Simulation summary

TiAu4 [I4/m], +1.6% biaxial strain in the (110) plane / r2SCAN (remark: doubtful: the average over energy may be far from the value at the Fermi level itself, and can even change the other way) / density of states within about 0.2 eV of the Fermi level: 0.646 states/eV per atom
Ba4LiZn [P4/mmm] / optPBE-vdW / density of states within about 0.2 eV of the Fermi level: 1.203 states/eV per atom
Sr2MgZn [P4/mmm], +3.38% shear strain between [100] and [001] / HISS / density of states within about 0.2 eV of the Fermi level: 0.687 states/eV per atom / mean Fermi velocity: 4.395 10⁵ m/s / energy relative to the unstrained cell: 2.703 meV/atom / shear stress: 0.745 GPa
Pb<sub>2</sub>Zn<sub>3</sub>S<sub>3</sub>Te<sub>2</sub> [R3m, no. 160] / PBEsol / density of states within about 0.2 eV of the Fermi level: 0.158 states/eV per atom
Ga2AlP2As [P-3m1], at 1.5 GPa / optPBE-vdW / density of states within about 0.2 eV of the Fermi level: 0.444 states/eV per atom
Ti6O [P-31m], -2% uniaxial strain along [11-20] / HISS / density of states within about 0.2 eV of the Fermi level: 0.444 states/eV per atom / energy relative to the unstrained cell: 4.031 meV/atom / uniaxial stress, positive in tension: -4.332 GPa
W<sub>2</sub>V<sub>3</sub> [Fmmm, no. 69], on the lattice of Ta2V3 / r2SCAN / density of states within about 0.2 eV of the Fermi level: 1.072 states/eV per atom
Rh<sub>2</sub>ZnGe [P4/mmm, no. 123] / HSE06 / density of states within about 0.2 eV of the Fermi level: 0.292 states/eV per atom / mean Fermi velocity: 5.625 10⁵ m/s / shear modulus (Hill average): 50.84 GPa / Young's modulus (Hill average): 140.5 GPa / elastic constant C11: 285.6 GPa / elastic constant C12: 177.4 GPa
TiTaInC [P-6m2], on the lattice of TiVInC / PBEsol / density of states within about 0.2 eV of the Fermi level: 0.307 states/eV per atom
Ca<sub>2</sub>GaSn [Amm2, no. 38] / r2SCAN+D3(BJ) / density of states within about 0.2 eV of the Fermi level: 0.287 states/eV per atom / mean Fermi velocity: 4.794 10⁵ m/s
W3MoRu2 [Cmmm] / revTPSS / density of states within about 0.2 eV of the Fermi level: 0.812 states/eV per atom
B2 RhAl [Pm-3m] / HSE06 / density of states within about 0.2 eV of the Fermi level: 0.173 states/eV per atom / mean Fermi velocity: 8.040 10⁵ m/s
TaNb<sub>2</sub>Cr<sub>2</sub>Mo [Cmmm, no. 65] / HSE06 / density of states within about 0.2 eV of the Fermi level: 0.594 states/eV per atom
TiNbRu2 [P4/mmm] / HSE12 / density of states within about 0.2 eV of the Fermi level: 0.388 states/eV per atom / mean Fermi velocity: 6.079 10⁵ m/s / shear modulus (Hill average): 120.0 GPa / Young's modulus (Hill average): 312.1 GPa / elastic constant C11: 412.4 GPa / elastic constant C12: 196.4 GPa
Au<sub>2</sub>ZnGa<sub>2</sub> [P-3m1, no. 164], on the lattice of Pt2ZnGa2 / r2SCAN+D3(BJ)-ATM+SOC / density of states within about 0.2 eV of the Fermi level: 0.259 states/eV per atom
Fe<sub>2</sub>CoGe [P4/mmm, no. 123] / BEEF-vdW / density of states within about 0.2 eV of the Fermi level: 0.877 states/eV per atom / mean Fermi velocity: 2.073 10⁵ m/s / spin polarisation near the Fermi level: -65.54 % / shear modulus (Hill average): 35.45 GPa / Young's modulus (Hill average): 99.73 GPa / elastic constant C11: 205.5 GPa
YCu<sub>2</sub>Sn [Fm-3m, no. 225] / AM05 / density of states within about 0.2 eV of the Fermi level: 0.268 states/eV per atom / mean Fermi velocity: 9.128 10⁵ m/s
SrPdCu<sub>4</sub> [P-6m2, no. 187] / r2SCAN+SOC / density of states within about 0.2 eV of the Fermi level: 0.281 states/eV per atom
ReWS3Se [P3m1] / r2SCAN+D3(BJ) / density of states within about 0.2 eV of the Fermi level: 0.474 states/eV per atom
LuHBr [R-3m, no. 166], on the lattice of LuHCl / BEEF-vdW / density of states within about 0.2 eV of the Fermi level: 0.127 states/eV per atom
CaCoRuGe<sub>2</sub> [I-4m2, no. 119] / HISS / density of states within about 0.2 eV of the Fermi level: 0.340 states/eV per atom
Au<sub>2</sub>Te<sub>2</sub>Se [C2/m, no. 12] / LDA / density of states within about 0.2 eV of the Fermi level: 0.481 states/eV per atom
IrPdO2 [R-3m] / r2SCAN+rVV10 / density of states within about 0.2 eV of the Fermi level: 0.207 states/eV per atom / mean Fermi velocity: 4.360 10⁵ m/s
LaTa<sub>2</sub>Ge<sub>2</sub> [I4/mmm, no. 139] / WC / density of states within about 0.2 eV of the Fermi level: 0.339 states/eV per atom